Simulation summary

formula; space group; system; theory; result
monoclinic EuLaGe2O7; C2; 151Eu Mössbauer parameters; r2SCAN meta-GGA; isomer shift against EuF3 (Eu) 2.2 mm/s
tetragonal Zn2EuSi2; I4/mmm; 151Eu Mössbauer parameters; r2SCAN meta-GGA; "isomer shift against EuF3 (Eu) -10.3 mm/s; quadrupole coupling (Eu) 5.56 mm/s; field gradient Vzz (Eu) 4.43 ×10²¹ V/m²; field gradient's asymmetry (Eu) 0.00"
monoclinic Al3GdEuO7; P21; 151Eu Mössbauer parameters; r2SCAN meta-GGA; "isomer shift against EuF3 (Eu) -13.4 mm/s; quadrupole coupling (Eu) -25.71 mm/s; field gradient Vzz (Eu) -20.5 ×10²¹ V/m²; field gradient's asymmetry (Eu) 0.19"
monoclinic EuSiP2O8; C2/m; 151Eu Mössbauer parameters; r2SCAN meta-GGA; "isomer shift against EuF3 (Eu) -15.9 mm/s; quadrupole coupling (Eu) -18.28 mm/s; field gradient Vzz (Eu) -14.5 ×10²¹ V/m²; field gradient's asymmetry (Eu) 0.16"
CaCu5-type Cu5Eu; -; 151Eu Mössbauer parameters; r2SCAN meta-GGA; "isomer shift against EuF3 (Eu) -5.4 mm/s; quadrupole coupling (Eu) 13.47 mm/s; field gradient Vzz (Eu) 10.7 ×10²¹ V/m²; field gradient's asymmetry (Eu) 0.00"
orthorhombic NiEuAs2; Cmcm; 151Eu Mössbauer parameters; r2SCAN meta-GGA; "isomer shift against EuF3 (Eu) -10.1 mm/s; quadrupole coupling (Eu) 4.11 mm/s; field gradient Vzz (Eu) 3.27 ×10²¹ V/m²; field gradient's asymmetry (Eu) 0.38"
Rb2EuBr5; Pnma; 151Eu Mössbauer spectrum; r2SCAN+rVV10; isomer shift against EuF3 (Eu) -2.9 mm/s
cubic AlEuNaH6; F-43m; 151Eu Mössbauer parameters; r2SCAN meta-GGA; "isomer shift against EuF3 (Eu) -13.4 mm/s; quadrupole coupling (Eu) 0.00 mm/s"
orthorhombic ZnEuKTe3; Cmcm; 151Eu Mössbauer parameters; r2SCAN+rVV10; "isomer shift against EuF3 (Eu) -5.8 mm/s; quadrupole coupling (Eu) -1.26 mm/s; field gradient Vzz (Eu) -1.00 ×10²¹ V/m²; field gradient's asymmetry (Eu) 0.46"
hexagonal AgEuP; P63/mmc; 151Eu Mössbauer parameters; r2SCAN meta-GGA; "isomer shift against EuF3 (Eu) -10.9 mm/s; quadrupole coupling (Eu) -0.50 mm/s; field gradient Vzz (Eu) -0.40 ×10²¹ V/m²; field gradient's asymmetry (Eu) 0.00"
hexagonal Al2Pd3Eu; P6/mmm; 151Eu Mössbauer parameters; r2SCAN meta-GGA; "isomer shift against EuF3 (Eu) -7.9 mm/s; quadrupole coupling (Eu) 6.14 mm/s; field gradient Vzz (Eu) 4.88 ×10²¹ V/m²; field gradient's asymmetry (Eu) 0.00"
triclinic C7H17EuO11; P-1; 151Eu Mössbauer parameters; r2SCAN+rVV10; isomer shift against EuF3 (Eu) 0.8 mm/s
monoclinic Os3Eu2B5; C2; 151Eu Mössbauer parameters; r2SCAN meta-GGA; "isomer shift against EuF3 (Eu) -7.2 mm/s; quadrupole coupling (Eu) -18.62 mm/s; field gradient Vzz (Eu) -14.8 ×10²¹ V/m²; field gradient's asymmetry (Eu) 0.33"
monoclinic EuSnP2O8; C2/m; 151Eu Mössbauer parameters; r2SCAN meta-GGA; "isomer shift against EuF3 (Eu) -15.3 mm/s; quadrupole coupling (Eu) -22.51 mm/s; field gradient Vzz (Eu) -17.9 ×10²¹ V/m²; field gradient's asymmetry (Eu) 0.40"
tetragonal EuSrNa2F8; I-4m2; 151Eu Mössbauer parameters; r2SCAN meta-GGA; isomer shift against EuF3 (Eu) 8.6 mm/s
tetragonal EuCa2NaF8; I4/mmm; 151Eu Mössbauer parameters; r2SCAN meta-GGA; isomer shift against EuF3 (Eu) 1.7 mm/s
cubic EuNaB12; Fm-3m; 151Eu Mössbauer parameters; r2SCAN meta-GGA; "isomer shift against EuF3 (Eu) -8.7 mm/s; quadrupole coupling (Eu) -0.60 mm/s; field gradient Vzz (Eu) -0.48 ×10²¹ V/m²; field gradient's asymmetry (Eu) 0.00"
tetragonal MnEuSrO4; I4mm; 151Eu Mössbauer parameters; r2SCAN meta-GGA; isomer shift against EuF3 (Eu) -6.6 mm/s
monoclinic Lu2EuPo4; P2/m; 151Eu Mössbauer parameters; r2SCAN+rVV10; "isomer shift against EuF3 (Eu) -12.1 mm/s; quadrupole coupling (Eu) -5.27 mm/s; field gradient Vzz (Eu) -4.20 ×10²¹ V/m²; field gradient's asymmetry (Eu) 0.35"
hexagonal VAlEu3S7; P63; 151Eu Mössbauer parameters; r2SCAN meta-GGA; isomer shift against EuF3 (Eu) -5.9 mm/s
cubic TcEuSrH6; F-43m; 151Eu Mössbauer parameters; r2SCAN meta-GGA; "isomer shift against EuF3 (Eu) -7.7 mm/s; quadrupole coupling (Eu) 8.88 mm/s; field gradient Vzz (Eu) 7.06 ×10²¹ V/m²; field gradient's asymmetry (Eu) 0.00"
monoclinic Eu2CuS2O12H4; P21/c; 151Eu Mössbauer parameters; r2SCAN meta-GGA; isomer shift against EuF3 (Eu) -1.1 mm/s
rhombohedral EuBaPBr; R3m; 151Eu Mössbauer parameters; r2SCAN+rVV10; "isomer shift against EuF3 (Eu) -10.5 mm/s; quadrupole coupling (Eu) 10.71 mm/s; field gradient Vzz (Eu) 8.52 ×10²¹ V/m²; field gradient's asymmetry (Eu) 0.00"
tetragonal IrEu4; I41/amd; 151Eu Mössbauer parameters; r2SCAN meta-GGA; "isomer shift against EuF3 (Eu) -4.6 mm/s; quadrupole coupling (Eu) -7.51 mm/s; field gradient Vzz (Eu) -5.98 ×10²¹ V/m²; field gradient's asymmetry (Eu) 0.80"